Calculations on a Se-for-O substitution (SeO) (site 2 of 2) in gold(III) phosphate in No. 15 (12.5% Se) with DFT-HSE06 (remark: doubtful) yield a computed largest E<sub>g</sub> near the Fermi energy of 2.453 eV.
With DFT-r2SCAN, we obtain for a Sb-for-Sn substitution (SbSn) in Ni<sub>10</sub>Sn<sub>3</sub> in No. 176 (1 in 6) an a-axis length of 7.010 Å, a unit cell dimension c of 7.667 Å, a doped-site bond distance d<sub>avg</sub>, averaged over the 13 nearest neighbours of 2.690 Å and an atomic volume change ΔΩ/Ω<sub>0</sub> of 0.042 %.
With DFT-HSE06, we obtain for the (110) surface of Pt4Au5 in I4/mmm (12.1 Å film) a computed electronic band gap of 0.0 eV.
Calculations on a (001) film of BaSnBi2 (about 9 Å thick (on the ordered crystal's own axes)) with rev-vdW-DF2 yield a DOS near E<sub>F</sub> (about ±0.2 eV) of 0.528 states/eV per atom.